DFT results

Within B3LYP-D4/C-PCM with 12 explicit outer waters, aqueous [Pt(C2H6NO)(H2O)2]⁺ (square planar, singlet, ligand bound by 1 alcohol O and 1 amine N; ligand, in any protonation state: ethanolamine) is found to have an average bond distance between Pt and the ligand's alcohol O of 2.008 Å, a mean coordination bond length ⟨Pt–N(amine)⟩ of 2.028 Å, a d_avg(Pt–OH₂) of 2.094 Å, a n_HB donated to outer-shell waters of 6 and a number of H-bonds accepted from outer-shell waters of 4.